Computed values

formula & symmetry & system & method & remark & isotropic ⁹¹Zr hyperfine coupling a [MHz] \\
\hline
HfZrO4 & Pc & C on O's site next to W on Hf's site, polar orthorhombic phase, Hf and Zr in alternate (001) planes, charge -1, spin 1/2, on the O site with 1 Hf and 2 Zr at a mean 2.11 Å, about C1 symmetry, nucleus: Zr with 7 O at 2.04 to 2.24 Å, 3.41 Å from the atom with the most spin & DD-PBE0 on HSE06 geometries & hardly checked against measurements for such a metal; the isotropic part is numerically unsure by about 3 MHz; the isotropic part lacks core polarization & -14.0 \\
monoclinic ZrO$_2$ & - & carbon-magnesium pair (C$_{O}$–Mg$_{Zr}$), charge 0, spin 1, on the O site with 3 Zr at a mean 2.09 Å, about C1 symmetry, nucleus: Zr with 6 O at 2.04 to 2.32 Å and 1 C at 2.52 Å, 2.52 Å from the atom with the most spin & PBEsol on HSE06 geometries & the isotropic part is numerically unsure by about 3 MHz; the isotropic part lacks core polarization & -28.3 \\